Simulation summary

clean stepped Si(001)-2×1 with rebonded SB steps, reaction AsH2C(CH3)3(g) → AsHC(CH3)3* + H* (dissociative adsorption) at two neighbouring rebonded atoms at a step's foot (bare Si and bare Si), 4.73 nm² simulation cell / r2SCAN+rVV10 (remark: this method missed its lab check on barriers; other bonds change too; the steps were kept buckled, though a level form with spins is lower in some methods) / E_a (relative to the adsorbed state) 0.23 eV
monoclinic HfO2(-111) with hydroxyl coverages of 2.3 OH/nm² (terminal) and 2.3 OH/nm² (bridging), reaction O-H* + WF6 → O-WF5* + HF (first ligand exchange), 1.31 nm² simulation cell / ωB97M-V//r2SCAN+rVV10 (remark: r2SCAN+rVV10 missed its lab check on barriers; other bonds change too; the saddle covers only part of the step) / E_a (relative to the adsorbed state) 1.15 eV / TS energy vs. separated reactants -1.71 eV / reverse barrier from the adsorbed products 0.49 eV
H-passivated 4H-SiC(0001) surface with bilayer steps, reaction H(g) + H* → H2(g) (abstraction by a radical) at a surface C atom at a step's edge, 2.62 nm² simulation cell / rev-vdW-DF2//r2SCAN+rVV10 (remark: r2SCAN+rVV10 missed its lab check on barriers) / E_a (relative to the adsorbed state) 0.11 eV / TS energy vs. separated reactants 0.01 eV / reverse barrier from the adsorbed products 0.40 eV / energetic span of the reaction path, desorption included (largest rise from any state to a later one) 0.11 eV
native copper oxide modeled as Cu2O(100) with 5.6 bridging OH nm⁻², reaction C5H7O2* + H* → Hacac at a full inhibitor layer of acetylacetone (enol) (bound by Hacac + OH* → C5H7O2* + H2O; 2.8 per nm²), 1.43 nm² periodic slab model / r2SCAN+rVV10 (remark: this method missed its lab check on layers' densities and losses; the saddle may be that of another motion) / activation energy 1.87 eV
clean (001)-oriented Si0.5Ge0.5 surface with a 2×1 surface unit cell, reaction Si2H6(g) → Si2H5* + H* (dissociative adsorption) at the two atoms of one dimer (bare Si and bare Si), 2.46 nm² simulation cell / rev-vdW-DF2//r2SCAN+rVV10 (remark: r2SCAN+rVV10 missed its lab check on barriers; one random arrangement of the alloy) / E_a (relative to the adsorbed state) 0.34 eV / TS energy vs. separated reactants -0.23 eV / ΔE‡_rev 1.93 eV / E_a,overall (largest energy increase from any state to a later one) 0.34 eV
TiN(111), with a full layer of O in the places of the next N, and H on one O in three, reaction O-H* + SiMe2(NMe2)2 → O-SiMe2(NMe2)* + HNMe2 (SiMe2(NMe2)2 = bis(dimethylamino)dimethylsilane), 0.93 nm² cell / optB88-vdW//r2SCAN+rVV10 (remark: r2SCAN+rVV10 missed its lab check on barriers; from a constrained structure, not a true saddle) / activation energy E_a referenced to the adsorbed state 1.48 eV / apparent activation energy relative to the separated reactants 0.16 eV
amorphous SiO2 with 1.4 free OH per nm², ligand transfer O* + SO2Cl2 → O-SO2Cl* + Cl*, which hands Cl to a top Si atom (originally bonded to 4 O), 1.45 nm² cell / ωB97M-V//r2SCAN+rVV10 (remark: not checked against measurements; one patch of a glass that a learned potential made; the site is in a strained three-membered ring; the surface is metastable, as it has a lower form) / activation energy E_a, referenced to the adsorbed state 2.52 eV / E_TS relative to the separated reactants 1.84 eV / activation barrier in the reverse direction 3.46 eV / E_a,overall (largest rise from any state to a later one) 2.52 eV
hydroxylated α-Al2O3(0001), with 5.1 terminal OH and 5.1 bridging OH per nm², reaction O-H* + SiMe3(NMe2) → O-SiMe3* + HNMe2 (first ligand exchange), 1.37 nm² simulation cell / RPBE//r2SCAN+rVV10 (remark: r2SCAN+rVV10 missed its lab check on barriers) / E_a (relative to the adsorbed state) 1.13 eV / TS energy vs. separated reactants 1.11 eV / reverse barrier from the adsorbed products 1.61 eV